Simulation summary

formula & symmetry & system & functional & remark & ionization energy [eV] \\
\hline
Sn$_2$PtS$_5$Se & Cm & sheet, 1 layer & revTPSS & doubtful & 6.26 \\
strontium selenate (001) surface & I4$_1$/a & 12.1 Å film & HLE17 & - & 9.00 \\
PbHg$_4$Se$_5$ (100) surface & Imm2 & 6.6 Å film & HSE06 & - & 5.49 \\
rubidium metavanadate (010) surface & Pbcm & 17.0 Å film & mBEEF & - & 6.64 \\
ordered ZnS$_{0.4}$Te$_{0.6}$ (100) surface & I-4m2 & 8.2 Å film & PBEsol & - & 5.12 \\
SrMgBiI & R-3m & sheet, 1 layer & LDA & - & 5.14 \\
NaHgPS$_4$ (100) surface & I-4 & 9.5 Å film & r2SCAN & doubtful: the cells may differ in a second way, such as a distortion that only some of them made, so their differences needn't come from the stated change & 5.90 \\
NaAgIn$_2$Te$_4$ (100) surface & I-42m & 6.4 Å film & r2SCAN+rVV10 & - & 4.81 \\
ScTeI & Pmmn & sheet, 1 layer & r2SCAN+rVV10 & - & 5.45 \\
CsSrCl3 & P4/mbm & (100) surface, 15.5 Å film & MS1 & - & 7.00 \\
clinopyroxene CaZnGe2O6 & C2/c & (001) surface, 10.5 Å film & HISS & - & 8.00 \\
CaCu$_2$S$_2$ (11-20) surface & P-3m1 & 3.8 Å film & LDA & - & 4.32 \\
La$_3$ScO$_6$ (010) surface & Amm2 & 18.7 Å film & LDA & - & 4.94 \\
Sb$_2$STe$_2$ & R-3m & sheet, 2 layers & rVV10 & - & 5.06 \\
Ag2PdO2 & C2/m & (110) surface, 11.3 Å film & PBEsol & - & 5.71 \\
Ca$_2$Ge$_3$O$_8$ (110) surface & C2/m & 15.4 Å film & PBEsol & - & 6.65 \\
La2ZnTiO6 & P21/c & (010) surface, 5.6 Å film & HSE06 & - & 6.10 \\
layered perovskite NaLaTiO$_4$ (100) surface & - & 9.4 Å film & r2SCAN & - & 4.96 \\
stannite-type Cu$_2$CdSiTe$_4$ (100) surface & - & 15.2 Å film & PBEsol & - & 5.23 \\
OsBiSe (010) surface & P2$_1$/c & 16.0 Å film & r2SCAN & - & 4.58 \\
At$_2$Br & - & sheet & HSE06 & - & 6.71 \\
Ba$_3$GeO (100) surface & Pnma & 7.5 Å film & SOGGA & - & 1.81 \\
Cd$_3$S$_2$Se (010) surface & Fdd2 & 18.8 Å film & HSE06 & - & 6.48 \\
dibismuth tritelluride & - & neutral V$_\text{Bi}$ (5-fold site) in a sheet, 30-atom cell & r2SCAN+D3(BJ) & - & 4.75 \\
AlCl3 & R-3 & sheet, 4 layers & HLE17 & - & 9.81 \\
Sr$_2$CuP$_2$O$_8$ (001) surface & C2/m & 18.8 Å film & r2SCAN+D3(BJ)-ATM & not the ground state & 5.93 \\
Ba2CaWO6 & Fm-3m & (110) surface, 8.9 Å film & HSE06 & - & 6.18 \\
Na$_2$Li$_2$SrP$_2$ (11-20) surface & R-3m & 4.4 Å film & PBEsol & - & 2.86 \\
YAgSSe & R-3m & (0001) surface, 10.9 Å film & HISS & - & 7.14 \\
In7GaSe8 & Cm & sheet, 2 layers & HSE06+D3(BJ) & doubtful & 6.03 \\
AcSCl (110) surface & F-43m & 7.4 Å film & HISS & - & 5.68 \\
LaCO & C2/m & (010) surface, 7.9 Å film & HSE06+D3(BJ) & - & 5.39 \\